LDA predicts that the (001) surface of V3Ru (Cmcm) (10.4 Å film) has a work function of 4.86 eV.
HSE06 gives Ga5AlSi6P6 (Cm, No. 8) a mean atomic volume of 20.3 Å³ per atom.
r2SCAN gives GaMnCuS3 (P1, No. 1) a largest atomic spin magnetic moment of 4.253 μB.
r2SCAN+SOC predicts that MoTa3 (100) (I4/mmm, No. 139) (thickness t = 4.6 Å) has a surface energy per unit area of 2.72 J/m2.
PBEsol predicts that CdMg2N2 (I4/mmm, No. 139) has a formation energy from the elements of -0.35 eV atom⁻¹.
HSE06 predicts that Ag5Se2S (100) (Imm2, No. 44) (thickness t = 6.6 Å) (remark: doubtful: it includes the strain energy of another functional's geometry) has a surface energy per unit area of 0.22 J/m2.
HSE06 predicts that Zr2Si (I4/mcm) has a mean density of states in a window of roughly ±0.4 eV centred on E_F of 0.379 states/eV per atom.
r2SCAN+SOC predicts that Mo2W3Ta2 (0001) (R-3m, No. 166) (thickness t = 12.9 Å) has a mean density of states in a window of roughly ±0.2 eV centred on E_F of 0.781 states/eV per atom.